DFT results

| Crystal | System | Theory | Remark | Result |
|---|---|---|---|---|
| C96H54 model of a-C:H at 36 at% H | one HCl molecule, at one cell's bottleneck, in a ring of 27 C atoms, centred 1.48 Å from the nearest atom of the undisturbed glass, closest contact H to C 1.45 Å | rev-vdW-DF2 on r²SCAN+rVV10 geometries | not checked against measurements; the glass is a bond-switching model; for the intact gas, which may also react with the glass | barrier to permeation (highest point of the easiest path through the glass, relative to the free gas) 3.55 eV; barrier to diffusion (highest point of the easiest path through the glass, relative to the lowest site) 4.01 eV |
| Si30C10O55H30 model of organosilicate glass (SiCOH) with a methyl-to-silicon ratio of 1:3 | one He atom, at one cell's bottleneck, in a ring of 11 Si and 11 O atoms, centred 1.78 Å from the nearest atom of the undisturbed glass, closest contact He to H 2.09 Å | rev-vdW-DF2 on r²SCAN+rVV10 geometries | not checked against measurements; the glass is a bond-switching model | barrier to permeation (highest point of the easiest path through the glass, relative to the free gas) 0.24 eV; barrier to diffusion (highest point of the easiest path through the glass, relative to the lowest site) 0.29 eV |
| low-density amorphous SiO2 | one CH4 molecule | PBE0-D3(BJ) on r²SCAN+rVV10 geometries | not checked against measurements; the glass is a bond-switching model | barrier to permeation (highest point of the easiest path through the glass, relative to the free gas, median over 5 cells) 0.09 eV; barrier to diffusion (highest point of the easiest path through the glass, relative to the lowest site, median over 5 cells) 0.45 eV |
| amorphous SiCN:H dielectric whose H atomic fraction is 21% (represented by Si46N32C26H28) | one H2 molecule, at one cell's bottleneck, in a ring of 6 Si, 4 C and 2 N atoms, centred 1.34 Å from the nearest atom of the undisturbed glass, closest contact H to H 1.66 Å | PBE0-D3(BJ) on r²SCAN+rVV10 geometries | not checked against measurements; the glass is a bond-switching model; for the intact gas, which may also react with the glass | barrier to permeation (highest point of the easiest path through the glass, relative to the free gas) 1.48 eV; barrier to diffusion (highest point of the easiest path through the glass, relative to the lowest site) 1.68 eV |
| OSG network (SiCOH) of composition Si32C16O48H32 whose bridging units are 25% CH2 | one He atom, at one cell's bottleneck, in a ring of 8 Si, 2 C and 6 O atoms, centred 2.17 Å from the nearest atom of the undisturbed glass, closest contact He to H 2.20 Å | rev-vdW-DF2 on r²SCAN+rVV10 geometries | not checked against measurements; the glass is a bond-switching model | barrier to permeation (highest point of the easiest path through the glass, relative to the free gas) 0.24 eV; barrier to diffusion (highest point of the easiest path through the glass, relative to the lowest site) 0.28 eV |
| amorphous hydrogenated silicon carbide (a-SiC:H) containing 42 at.% hydrogen (Si40C44H60 model) | one Ne atom, at one cell's bottleneck, in a ring of 11 Si and 11 C atoms, centred 1.62 Å from the nearest atom of the undisturbed glass, closest contact Ne to H 2.01 Å | r²SCAN+rVV10 | not checked against measurements; the glass is a bond-switching model | barrier to permeation (highest point of the easiest path through the glass, relative to the free gas) 0.86 eV; barrier to diffusion (highest point of the easiest path through the glass, relative to the lowest site) 0.99 eV; zero-point correction to the barrier to permeation 0.03 eV |
| amorphous Si2N2O | one N2 molecule, at one cell's bottleneck, in a ring of 6 Si, 5 N and 1 O atoms, centred 1.88 Å from the nearest atom of the undisturbed glass, closest contact N to O 2.18 Å | rev-vdW-DF2 on r²SCAN+rVV10 geometries | not checked against measurements; a learned potential made the glass; for the intact gas, which may also react with the glass | barrier to permeation (highest point of the easiest path through the glass, relative to the free gas) 3.31 eV; barrier to diffusion (highest point of the easiest path through the glass, relative to the lowest site) 3.60 eV |
| Si4O5N2 in non-crystalline form | one CO2 molecule, at one cell's bottleneck, in a ring of 7 Si, 3 N and 4 O atoms, centred 2.2 Å from the nearest atom of the undisturbed glass, closest contact O to O 2.42 Å | rev-vdW-DF2 on r²SCAN+rVV10 geometries | not checked against measurements; a learned potential made the glass; for the intact gas, which may also react with the glass | barrier to permeation (highest point of the easiest path through the glass, relative to the free gas) 2.66 eV; barrier to diffusion (highest point of the easiest path through the glass, relative to the lowest site) 2.93 eV |
| OSG network (SiCOH) of composition Si27C18O45H54 with 1.5 silicon atoms per CH3 group | one NO molecule, at one cell's bottleneck, centred 1.87 Å from the nearest atom of the undisturbed glass, closest contact O to H 2.32 Å | rev-vdW-DF2 on r²SCAN+rVV10 geometries | not checked against measurements; the glass is a bond-switching model; the search can miss sites where the gas takes an electron or reacts | barrier to permeation (highest point of the easiest path through the glass, relative to the free gas) 0.42 eV; barrier to diffusion (highest point of the easiest path through the glass, relative to the lowest site) 0.63 eV |
| borophosphosilicate glass with three B and two P to 14 Si (modelled as Si28B6P4O75) | one Cl2 molecule, at one cell's bottleneck, in a ring of 8 Si, 1 P and 9 O atoms, centred 2.29 Å from the nearest atom of the undisturbed glass, closest contact Cl to O 2.68 Å | PBE0-D3(BJ) on r²SCAN+rVV10 geometries | not checked against measurements; the glass is a bond-switching model; bonds of the glass change; a lower path may be missing | barrier to permeation (highest point of the easiest path through the glass, relative to the free gas) 2.06 eV; barrier to diffusion (highest point of the easiest path through the glass, relative to the lowest site) 2.61 eV |
| amorphous SiBCN containing 8 atomic percent hydrogen (modeled as Si28B24N54C8H10) | one Ar atom, at one cell's bottleneck, in a ring of 4 Si, 4 B, 2 C and 6 N atoms, centred 1.71 Å from the nearest atom of the undisturbed glass, closest contact Ar to H 2.22 Å | r²SCAN on r²SCAN+rVV10 geometries | not checked against measurements; the glass is a bond-switching model | barrier to permeation (highest point of the easiest path through the glass, relative to the free gas) 1.67 eV; barrier to diffusion (highest point of the easiest path through the glass, relative to the lowest site) 1.75 eV |
| hydrogenated a-Si containing 10 atomic percent hydrogen (represented by H12Si108) | one Ne atom, at one cell's bottleneck, in a ring of 8 Si atoms, centred 2.29 Å from the nearest atom of the undisturbed glass, closest contact Ne to Si 2.47 Å | rev-vdW-DF2 on r²SCAN+rVV10 geometries | not checked against measurements; a learned potential made the glass | barrier to permeation (highest point of the easiest path through the glass, relative to the free gas) 2.09 eV; barrier to diffusion (highest point of the easiest path through the glass, relative to the lowest site) 1.86 eV |